Simulation summary

gas-phase ion-pair formation e⁻ + MoCl4(OMe) → MoCl3(OMe)⁺ + Cl⁻ + e⁻ by CCSD(T)//ωB97X-D3(BJ) (remark: not checked against measurements; some of this molecule's thresholds have a large triples correction) -> thermochemical threshold energy at 0 K 6.90 eV
P adsorbed on W(100), phosphorus in the energetically favored site, area density 1.2 nm⁻² by rev-vdW-DF2 -> largest displacement of a host atom 0.41 Å, strain energy of the host lattice 0.37 eV
α-cristobalite SiO2(101) with 4.9 single silanols per nm², reaction O-AlMe(OH)* + H2O → O-Al(OH)2* + CH4 (co-reactant's ligand exchange; following O-H* + AlMe3 → O-AlMe2* + CH4 and then O-AlMe2* + H2O → O-AlMe(OH)* + CH4; the grafted Al is bonded to one O and one OH of the surface), 1.63 nm² cell by transition-state theory on rev-vdW-DF2//r2SCAN+rVV10 (remark: r2SCAN+rVV10 missed its lab check on barriers) -> log10 of the rate of crossing the barrier in s⁻¹ (from the gas at 1 Torr, per free site, 200 °C) -1.0, log10 of the rate of crossing the barrier in s⁻¹ (from the gas at 1 Torr, per free site, 300 °C) -0.6, log10 of the rate of crossing the barrier in s⁻¹ (from the gas at 1 Torr, per free site, 400 °C) -0.3, log10 of the rate constant of crossing the barrier in s⁻¹ (from the adsorbed state, 100 °C) -2.9, log10 of the rate constant of crossing the barrier in s⁻¹ (from the adsorbed state, 200 °C) 0.4, log10 of the rate constant of crossing the barrier in s⁻¹ (from the adsorbed state, 300 °C) 2.5
a free-standing (-201) film of 6 cation layers cut from θ (C2/m) Al2O3, indexed on a 11.8 × 2.9 × 5.6 Å cell, 2×1 cell, with 4 H2O taken up on each face per 41 Å² cell by r2SCAN+rVV10 (remark: not checked against measurements) -> mean cation Bader charge in cation layer 1 (counted from the surface, mean of both faces) 2.50 e, mean cation Bader charge in cation layer 2 (counted from the surface, mean of both faces) 2.50 e, mean cation Bader charge in cation layer 3 (counted from the surface, mean of both faces) 2.50 e
amorphous In-Zn-O with In:Zn = 1:2, H atom (neighbours Zn at 1.87 Å (which has 3 O), In at 1.92 Å (5 O), Zn at 1.93 Å (4 O); nearest O at 2.52 and 2.63 Å) at interstitial H (charge -1; as H on metal; nearest metals Zn at 1.9 Å, In at 1.9 Å, Zn at 1.9 Å, Zn at 3.2 Å and Zn at 3.2 Å) by DFT-r2SCAN (remark: such values missed their lab check, which had only other elements; a learned potential made the glass; usually not the lowest form at this charge; includes a lasting rearrangement of the glass; the sign means little, as η is near 1) -> quadrupole coupling C_Q of ²H 0.031 MHz, field-gradient asymmetry η 0.92
Y/W co-substituted rutile TiO<sub>2</sub> (2 Y and 1 W per 16 f.u., each replacing one Ti), most favorable arrangement found, P1 symmetry, no external stress by DFT (LDA) (remark: not checked against measurements; the rutile cell can't hold a distortion that may lower it) -> calculated band gap 1.89 eV
HfZrO<sub>4</sub> (HZO) in Pc, Ti-for-Hf substitution, total spin moment of 2 μB in the +2 charge state and 1 μB in the +1 charge state by DFT-HSE06 (remark: the same atoms are lower as another defect; the host also self-traps holes; from an extrapolated curve; such barriers missed their lab check, and real ones can be far lower) -> Marcus capture barrier (hole capture at charge +1) 0.13 eV
first transition state (TS1) for breaking the Si-N bond of the Si3N4 model cluster Si(NH<sub>2</sub>)(OH)<sub>2</sub>-NH<sub>2</sub> with H<sub>2</sub>PO<sub>4</sub>⁻(aq), 3 further explicit waters, etchant at 1 mol/L, associative path; at this point: Si-O forms by ωB97M-V/SMD//B3LYP-D4 -> Si-N Wiberg bond order (bond to the leaving group) 0.50, intrinsic atomic orbital charge on the central Si 1.83 e, intrinsic atomic orbital charge on the leaving N -0.77 e, Si-O Wiberg bond order (forming bond) 0.16